crystal	case	theory	shortest Ga–C bond [angstrom]	longest Ga–C bond [angstrom]	r(Ga_ads–O_surf) [angstrom]	vertical distance above the highest heavy atom of the adsorbate-free surface [angstrom]
(101) surface of α-cristobalite SiO2 with a single-silanol density of 4.9 nm⁻²	Ga atom (bonded to 3 C, and to O of the surface) of intact adsorbed Ga(tBu)3, 0.61 nm⁻² coverage	r2SCAN+rVV10	2.02	2.03	2.25	2.2